DFT results

H-terminated Si(100)-(2×1) (one H per dimer atom) vs. a-SiO2 (4.1 OH/nm²), initial uptake of tricarbonyl(trimethylenemethane)ruthenium with no inhibitor, under 10 Pa of precursor | transition-state theory on HSE06-D3(BJ)//r²SCAN+rVV10 (no better than guessing on published processes) (remark: r2SCAN+rVV10 missed its lab check on sticking probabilities; first steps on ideal surfaces, not a film's selectivity; one patch of a glass that a learned potential made; the limits are for a further step that takes 1 s or no time; the reference surface relaxed to a lower form; the slab has a lower form; this approach missed its lab check on selectivity; uptake on H-terminated Si is rough) | upper limit of the log10 uptake rate ratio, H-terminated Si vs. SiO2, at 350 °C: -1.8